Simulation summary

Task: estimate the HSE06 result for an atomically thin sheet of Sc2Se2Te.
Answer: CBM depth below vacuum 4.3 eV

Task: estimate the r2SCAN result for an atomically thin sheet of MoSeTe.
Answer: CBM depth below vacuum 3.9 eV

Task: estimate the PBE0@PBE result for an atomically thin sheet of Sb2Se3.
Answer: CBM depth below vacuum 3.8 eV

Q: What does PW91 give for an atomically thin sheet of ZnSnSSe (uniaxial strain ε_yy = -2%, y in-plane and ⊥ shortest lattice vector) (remark: doubtful)?
A: The CBM depth below vacuum is 4.7 eV.

Q: What does r2SCAN give for an atomically thin sheet of SnGeBi4Te8 (under an in-plane biaxial strain of +3.6%)?
A: The CBM depth below vacuum is 4.7 eV.

Q: What does PBEsol give for an atomically thin sheet of MoWS4 (uniaxial strain of +2% in the sheet plane, transverse to the shortest primitive vector, no Poisson relaxation)?
A: The CBM depth below vacuum is 4.2 eV.

Q: What does PW91 give for an atomically thin sheet of BiGe2SbS5 (under an in-plane biaxial strain of +0.75%) (remark: doubtful)?
A: The CBM depth below vacuum is 4.9 eV.

Task: estimate the PBE+U result for an atomically thin sheet of CrOBr.
Answer: CBM depth below vacuum 5.1 eV

Q: What does PBE give for an atomically thin sheet of VS2?
A: The CBM depth below vacuum is 5.8 eV.

Task: estimate the PBE0@PBE result for an atomically thin sheet of SnSSe (remark: doubtful).
Answer: CBM depth below vacuum 5.2 eV

Task: estimate the HSE06@PBE result for an atomically thin sheet of CdTeMoO6 (under an in-plane biaxial strain of +0.5%).
Answer: CBM depth below vacuum 4.0 eV

Task: estimate the HSE06+D3(BJ) result for an atomically thin sheet of BiI3.
Answer: CBM depth below vacuum 3.9 eV

Q: What does PBEsol give for an atomically thin sheet of PbO (under an in-plane biaxial strain of +1%)?
A: The CBM depth below vacuum is 2.1 eV.

Task: estimate the PBE result for an atomically thin sheet of W3MoSe6Te2 (uniaxial strain of +2% in the sheet plane, transverse to the shortest primitive vector, no Poisson relaxation) (remark: doubtful).
Answer: CBM depth below vacuum 3.5 eV

Task: estimate the LDA result for an atomically thin sheet of Sn2HfS6.
Answer: CBM depth below vacuum 5.9 eV

Q: What does PBE give for an atomically thin sheet of As2Se3 (keeping the Sb2Se3 lattice)?
A: The CBM depth below vacuum is 5.2 eV.

Q: What does HSE06@PBE give for an atomically thin sheet of Sb2Se2Te (under an in-plane biaxial strain of +4.5%) (remark: doubtful)?
A: The CBM depth below vacuum is 4.8 eV.

Q: What does LDA give for a sheet of TiS2 (on the lattice of SnS2)?
A: The CBM depth below vacuum is 5.9 eV.

Q: What does PBE give for a sheet of BN?
A: The CBM depth below vacuum is 1.2 eV.

Q: What does WC give for an atomically thin sheet of GeSc2Te4 (uniaxial Δa/a_0 = +1.6%, with a the shortest lattice vector)?
A: The CBM depth below vacuum is 4.6 eV.

Q: What does PBEsol give for a sheet of ZrSSe (-1.5% biaxial strain in its plane)?
A: The CBM depth below vacuum is 5.3 eV.

Q: What does LDA give for an atomically thin sheet of W2S3Se (remark: doubtful)?
A: The CBM depth below vacuum is 3.7 eV.

Q: What does LDA give for an atomically thin sheet of In3TeSeS?
A: The CBM depth below vacuum is 4.4 eV.

Task: estimate the PBEsol result for an atomically thin sheet of SnSb2Te4 (uniaxial strain ε_yy = +1.5%, y in-plane and ⊥ shortest lattice vector).
Answer: CBM depth below vacuum 4.4 eV